Computed values

Crystal, Space group, System, Method, Remark, Result
ordered Hf0.25Zr0.75Re2, P3m1, -, PET-MAD-S 1.6 (machine-learned potential), -, cell volume per atom 17.4 Å3/atom
WSeTe, Pmmn, "2D slab, number of layers: 1", r²SCAN, -, ionization energy 4.99 eV
La4Ba2Sb3O2 (101), I4/mmm, 4.8 Å thick, HSE06, -, E_vac − EF 2.55 eV
Sc2CuAgO4, P2/m, -, HSE06, -, ScCuO2–ScAgO2 mixing energy (R-3m endmembers as reference) 15.42 meV atom⁻¹
InNb8, I4/mmm, -, PET-OMAD-S (machine-learned potential), without LO-TO splitting, highest-frequency Γ mode without LO–TO splitting 197 1/cm
Sn4AuCu3Sr2, P1, -, WC, doubtful: it includes the strain energy of another functional's geometry, SrCu2Sn2–SrAu2Sn2 mixing energy (C2/m endmembers as reference) -0.745 meV atom⁻¹
NiFe7, P4/mmm, "platinum on the iron site (site 2 of 3), 1 out of 28", GGA-PBEsol, doubtful, unit-cell edge length a 4.918 Å; unit-cell edge length c 3.469 Å; average bond length at the dopant site (12 nearest neighbors) 2.520 Å; relative variation of the volume per atom 2.094 %
Ge3Te4, C2/m, -, HSE03, -, N(E) within ~0.4 eV of EF 0.372 states/eV per atom
Ni4Pt5, C2/m, -, r²SCAN, -, unit-cell edge length a 8.442 Å; cell parameter along the b axis 3.758 Å; unit-cell edge length c 8.039 Å; calculated density 16.61 g/cm³; average nearest-neighbor distance ⟨dNN⟩ 2.623 Å; β (conventional cell) 108.4 deg
Si5GeSn4, I-4m2, "neutral Sn vacancy (site 2 of 2), 30-atom cell", GGA-PBEsol, doubtful: a label or description may not fit the structure that was computed, calculated HOMO-LUMO gap 0.000 eV
scheelite-type PrAsO4 (001), -, 5.7 Å thick, PBEsol+SOC, -, surface energy 0.72 J/m²
Nb3B2, P4/mbm, "zinc on the niobium site (12-fold site), 1 out of 18", MACE-MPA-0 (machine-learned potential), -, ΔE_sub 1.21 eV